Computed values

Al in place of one Mo atom 3.0 Å below the Mo(100) surface was studied in r2SCAN+rVV10 on rescaled rev-vdW-DF2 geometries (remark: the same calculation in rev-vdW-DF2 missed its lab check on pure metals), where its formation energy of substitutional Al on the Mo site (referenced to the elemental solids) equals -0.70 eV and its E_seg (vs. equivalent site 4.6 Å deep, negative when this site is preferred) equals -0.55 eV.
substitutional Zn on one Si site 4.6 Å below the Si-terminated NiSi2(111) surface was studied in rev-vdW-DF2 (remark: this method missed its lab check on pure metals), where its formation energy of substitutional Zn on the Si site (referenced to the elemental solids) equals -0.30 eV.